First-principles data

Crystal	Space group	Method	Bulk modulus [GPa]
Cd3PtSe3Te	P4/mmm, No. 123	PET-MAD-S 1.6 (machine-learned potential)	74